Simulation summary

* MoLiSO (R3m, No. 160), pressure: 15 GPa: GGA-PBEsol density of states N(E) averaged over approximately EF ± 0.2 eV 0.371 states/eV per atom, ⟨vF⟩ 4.674 10⁵ m/s
* Zr2CSn MAX phase (P6_3/mmc, No. 194): r2SCAN meta-GGA density of states N(E) averaged over approximately EF ± 0.2 eV 0.379 states/eV per atom
* W3Ge2Si4 (Cm, No. 8), +2.25% isotropic strain within the (001) plane: GGA-PBE density of states N(E) averaged over approximately EF ± 0.2 eV 0.199 states/eV per atom, strain energy 19.48 meV atom⁻¹, ⟨σ∥⟩ (tension positive) 9.252 GPa
* B2 PtSc: RPBE (remark: doubtful) density of states N(E) averaged over approximately EF ± 0.2 eV 0.570 states/eV per atom, ⟨vF⟩ 7.776 10⁵ m/s
* ordered Ta0.5Nb0.5C (P-6m2, No. 187): GGA-PBEsol density of states N(E) averaged over approximately EF ± 0.2 eV 0.441 states/eV per atom, ⟨vF⟩ 6.032 10⁵ m/s, polarization-averaged intraband plasma energy 6.362 eV, basal-plane Drude plasma energy ħω_p 5.577 eV, Drude plasma energy ħω_p along the c axis 7.695 eV, mean ρ0 × λ over crystal directions 8.514 10⁻¹⁶ Ω m²
* InMg2SbO2 (I4/mmm, No. 139), pressure: 4 GPa: r2SCAN meta-GGA density of states N(E) averaged over approximately EF ± 0.2 eV 0.159 states/eV per atom
* Ga2B2N3P (Pmm2), at 8 GPa: vdW-DF-cx density of states N(E) averaged over approximately EF ± 0.2 eV 0.187 states/eV per atom
* hcp Cu (P6_3/mmc, No. 194), +1.5% isotropic strain within the (10-10) plane: LDA (VWN) density of states N(E) averaged over approximately EF ± 0.2 eV 0.328 states/eV per atom, ⟨vF⟩ 9.700 10⁵ m/s
* K2PdF4 (I4/mmm): vdW-DF-cx density of states N(E) averaged over approximately EF ± 0.2 eV 0.238 states/eV per atom
* Ba2TaIrO6 (P4/mmm), +4.5% biaxial strain in the (001) plane, other dimensions held: GGA-PBEsol density of states N(E) averaged over approximately EF ± 0.2 eV 0.415 states/eV per atom, strain energy 64.85 meV atom⁻¹, ⟨σ∥⟩ (tension positive) 15.33 GPa
* PtBeS3 (Cmcm, No. 63), pressure: 4 GPa: r2SCAN+rVV10 (remark: doubtful) density of states N(E) averaged over approximately EF ± 0.2 eV 0.059 states/eV per atom
* CaBAs (C2/m, No. 12), -3.6% isotropic strain within the (001) plane: AM05 density of states N(E) averaged over approximately EF ± 0.2 eV 0.666 states/eV per atom
* SnCSi (Cm, No. 8): DFT-LDA density of states N(E) averaged over approximately EF ± 0.2 eV 0.252 states/eV per atom
* ordered NiAs0.5Sb0.5 (P-6m2, No. 187): GGA-PBE density of states N(E) averaged over approximately EF ± 0.2 eV 0.519 states/eV per atom, ⟨vF⟩ 5.814 10⁵ m/s
* TaNbCN (P3m1): SCAN density of states N(E) averaged over approximately EF ± 0.2 eV 0.476 states/eV per atom, ⟨vF⟩ 3.971 10⁵ m/s
* ordered Hf0.5Ti0.5Te2 (P-3m1, No. 164), -0.5% strain applied along the [11-20] axis: PBE+D3(BJ) density of states N(E) averaged over approximately EF ± 0.2 eV 0.394 states/eV per atom, strain energy 0.164 meV atom⁻¹, uniaxial normal stress (compression negative) -0.378 GPa